We ran r2SCAN on ScMo2Al (P4mm) and found that its volume is 17.0 Å³ per atom.
When ordered Ba0.5Sr0.5Zn5 (Pmmm, #47) is calculated with r2SCAN, the volume is 18.9 Å³ per atom.